Computed values

When Cs2ThBrCl5 [I4mm, No. 107] is calculated with r²SCAN+rVV10, the cell volume per atom is 34.2 Å³ per atom.

When TlBaNbS4 [Pnma, No. 62] is calculated with r²SCAN+rVV10, the cell volume per atom is 28.5 Å³ per atom.

When LuUO4 [R-3m, No. 166] is calculated with r²SCAN+U, the maximum spin moment within an atomic sphere is 0.86 Bohr magnetons.

We ran r²SCAN+rVV10 shifted to the HSE06 gap on AgAsSe3F6 [C2/m, No. 12] and found that its lowest photon energy with direct absorption coefficient α_dir ≥ 1 μm⁻¹ is 2.98 eV, its calculated absorption onset relative to the band gap is 0.23 eV, its lowest photon energy with direct absorption coefficient α_dir ≥ 10 μm⁻¹ is 3.32 eV, its α_dir(589 nm) is 0.00 per μm and its ideal solar cell efficiency for a 0.5 μm thick absorber with direct absorption only is 4.6 %.

When Zn2FeSbO6 [P21/m, No. 11] is calculated with r²SCAN+U, the electron effective mass along a direction 6° from [101] is 0.33 m_0, the m_e* along b is 0.34 m_0 and the electron effective mass along a direction 7° from [10−1] is 0.36 m_0.

We ran r2SCAN on Sc3Zn2 [P4/mmm] and found that its unscreened plasma energy of the conduction electrons is 3.43 eV, its smallest eigenvalue of the unscreened plasma frequency tensor is 2.33 eV, its position of the lowest plasmon resonance is 13.28 eV, its solar absorptance at zero transmittance is 48 %, its luminous transmittance T_lum for a 10 nm thin film is 31 % and its hyperbolic bandwidth is 0.00 eV.

We ran r2SCAN on Pd8Cu2Si [C2/m, No. 12] and found that its V_zz at the Cu nucleus is 0.69 ×10²¹ V/m², its η_Q(Cu) is 0.37, its absolute value of the nuclear quadrupole coupling constant of copper is 3.67 MHz, its position of the highest-frequency peak in the copper NQR spectrum is 1.88 MHz, its V_zz at the Si nucleus is 3.96 ×10²¹ V/m² and its η_Q(Si) is 0.21.

We ran r²SCAN+rVV10 on PuS2Br2 [C2/m, No. 12] and found that its m_e*[100] is 28 m_0.